DFT results

intermetallic CePd2Al3In5 (#8), biaxially strained by +3% in the (100) plane, cell otherwise fixed; DFT (PBEsol); DOS within ~0.4 eV of EF 0.940 states/eV per atom; spin polarisation of the electronic states near the Fermi level 55.58 %; max. atomic spin moment ms 0.935 μB; E_strain 21.04 meV per atom; mean in-plane normal stress in the tension-positive convention 4.971 GPa